DFT results

YCu4In [F-43m]
functional: PBE
density: 7.96 g/cm³
energy above competing phases: -29 meV/atom
cohesive energy: 3.72 eV/atom
states at Fermi level: 0.05 per eV per atom

Ag2Be3S4 [P-4m2]
functional: PBE
density: 4.39 g/cm³
energy above competing phases: 139 meV/atom
cohesive energy: 3.76 eV/atom

rhombohedral CsSbF6 [R-3]
functional: r2SCAN
density: 4.23 g/cm³
cohesive energy: 3.86 eV/atom

orthorhombic copper beryllium telluride Cu2Be7Te8 [Imm2]
functional: r2SCAN
density: 5.28 g/cm³
energy above competing phases: 104 meV/atom
cohesive energy: 3.38 eV/atom

SnSbAs2 [R3m]
functional: r2SCAN
density: 6.27 g/cm³
energy above competing phases: 48 meV/atom
cohesive energy: 2.88 eV/atom
states at Fermi level: 0.39 per eV per atom

tetragonal SrBiO2Br [I4mm]
functional: PBE
density: 6.13 g/cm³
energy above competing phases: 43 meV/atom
cohesive energy: 4.25 eV/atom

cubic Zr-Au-Al compound ZrAuAl [F-43m]
functional: r2SCAN
density: 8.40 g/cm³
energy above competing phases: 28 meV/atom
cohesive energy: 4.90 eV/atom

rhombohedral rubidium scandium fluoride Rb3ScF6 [R-3]
functional: r2SCAN
density: 3.55 g/cm³
cohesive energy: 4.70 eV/atom

monoclinic sodium copper nickel fluoride Na2CuNiF6 [P21/c]
functional: r²SCAN+U
density: 4.10 g/cm³
energy above competing phases: 3 meV/atom

orthorhombic gadolinium silicide GdSi [Pnma]
functional: PBE
density: 6.89 g/cm³
cohesive energy: 4.93 eV/atom
states at Fermi level: 0.34 per eV per atom
measured: density 6.976 g/cm³ (X-ray)

cubic yttrium manganese oxide YMn7O12 [Im-3]
functional: r²SCAN+U
density: 5.38 g/cm³
energy above competing phases: 49 meV/atom
states at Fermi level: 0.15 per eV per atom

Rb2TaF6 [I4/mmm]
functional: r²SCAN+rVV10
density: 4.90 g/cm³
energy above competing phases: 134 meV/atom
cohesive energy: 4.94 eV/atom

hexagonal sodium lithium gold antimonide Na2Li3AuSb2 [P63/mmc], no spin
functional: r2SCAN
density: 4.58 g/cm³
cohesive energy: 2.49 eV/atom

PtBrCl [P21]
functional: r²SCAN+rVV10
density: 7.21 g/cm³
cohesive energy: 3.39 eV/atom

CdFe2CrO6 [P1]
functional: r²SCAN+U
density: 5.78 g/cm³
energy above competing phases: 74 meV/atom

rhombohedral europium zirconium phosphide EuZrP2 [R-3m]
functional: r2SCAN
density: 5.84 g/cm³
energy above competing phases: -115 meV/atom
cohesive energy: 5.22 eV/atom
states at Fermi level: 0.49 per eV per atom

LiYMo2O8 [I-4]
functional: r2SCAN
density: 4.73 g/cm³
energy above competing phases: -2 meV/atom
cohesive energy: 5.91 eV/atom
measured: LiYMo2O8 (scheelite, I41/a): density 4.67 g/cm³ (single crystal)

tetragonal Pr2Ti2O3Se2 [I4/mmm]
functional: r2SCAN
density: 6.19 g/cm³
energy above competing phases: 115 meV/atom
states at Fermi level: 0.18 per eV per atom

monoclinic cobalt vanadium fluoride CoVF8 [C2/c]
functional: r²SCAN+U
density: 2.94 g/cm³
energy above competing phases: 7 meV/atom

trigonal Zr3Si6C6N4 [P-3m1]
functional: PBE
density: 4.50 g/cm³
energy above competing phases: 86 meV/atom
cohesive energy: 6.68 eV/atom
states at Fermi level: 0.12 per eV per atom

rhombohedral strontium tin arsenide SrSn2As2 [R-3m]
functional: PBE
density: 5.49 g/cm³
energy above competing phases: -45 meV/atom
cohesive energy: 3.33 eV/atom
states at Fermi level: 0.03 per eV per atom

monoclinic C2O2N2S2 [C2/c]
functional: r²SCAN+D4
density: 2.17 g/cm³
energy above competing phases: 365 meV/atom

monoclinic Np-Ir-Ga compound Np3Ir2Ga9 [C2/m]
functional: r2SCAN
density: 10.82 g/cm³
energy above competing phases: 26 meV/atom
cohesive energy: 4.36 eV/atom
states at Fermi level: 0.46 per eV per atom

trigonal Ti3VC2Sb2 [P3m1]
functional: r2SCAN
density: 6.60 g/cm³
energy above competing phases: 24 meV/atom
cohesive energy: 5.56 eV/atom
states at Fermi level: 0.43 per eV per atom

RbLiSb2O6 [P-31m]
functional: r²SCAN+rVV10
density: 4.55 g/cm³
energy above competing phases: 3 meV/atom

monoclinic lutetium niobium oxide LuNbO4 [P2/c]
functional: PBE
density: 7.57 g/cm³
energy above competing phases: 7 meV/atom
cohesive energy: 7.05 eV/atom

cubic cesium sodium tungsten bromide Cs2NaWBr6 [Fm-3m]
functional: r²SCAN+U
density: 4.68 g/cm³
energy above competing phases: -21 meV/atom

H2Si2O3 [R-3]
functional: r²SCAN+D4
density: 2.06 g/cm³
energy above competing phases: 34 meV/atom
measured: density 1.88 g/cm³ (293 K)

Fe2ScVO6 [R3]
functional: r²SCAN+U
density: 4.79 g/cm³
energy above competing phases: 30 meV/atom

tetragonal KAg2PS4 [I-42m]
functional: r2SCAN
density: 3.79 g/cm³
energy above competing phases: -26 meV/atom
cohesive energy: 3.32 eV/atom

monoclinic nickel ruthenium rhenium oxide Ni3Ru2Re2O12 [C2/m]
functional: PBE
density: 7.83 g/cm³
energy above competing phases: 125 meV/atom
cohesive energy: 5.35 eV/atom
states at Fermi level: 0.35 per eV per atom

monoclinic Si2ON2 [C2/c], no spin
functional: r2SCAN
density: 4.15 g/cm³
cohesive energy: 5.80 eV/atom
measured: Si2ON2 (orthorhombic, Cmc21): density 2.81 g/cm³ (theoretical density)